Crystal	Symmetry	System	Theory	Remark	Result
AsLaMnO6	P312, No. 149	-	GGA-PBEsol	without LO-TO splitting	maximum zone-center phonon frequency (no LO-TO splitting) 707 cm⁻¹
Hf2Ti3NbN6 (hafnium titanium niobium nitride)	P-3m1, No. 164	-	r²SCAN+rVV10	-	formation energy from the elements -1.86 eV/atom
YAgSe2 (yttrium silver selenide)	Pmm2, No. 25	-	optB88-vdW	-	calculated bandgap 0.00 eV
α-FeSi2	-	uniaxially strained by +2% along [001], zero transverse strain	rVV10	-	DOS near EF (about ±0.2 eV) 0.449 states/eV per atom; average band velocity magnitude at EF 2.408 10⁵ m/s; E_strained − E_unstrained 6.408 meV atom⁻¹; applied uniaxial stress (σ > 0 for tension) 7.958 GPa
VCuAl2	P4/mmm	on the lattice of VPtAl2	WC	-	DOS near EF (about ±0.2 eV) 0.456 states/eV per atom; average band velocity magnitude at EF 3.571 10⁵ m/s
SrZn2SnSi (strontium zinc tin silicide)	I4mm, No. 107	-	r²SCAN	-	formation energy from the elements -0.33 eV/atom
MgSc3Ru2	P4/mmm	-	vdW-DF2	-	formation energy from the elements -0.54 eV/atom
ZrTiNbN3 (zirconium titanium niobium nitride)	Imm2, No. 44	-	MACE-MPA-0 (machine-learned potential)	-	average volume per atom 11.0 Å^3/atom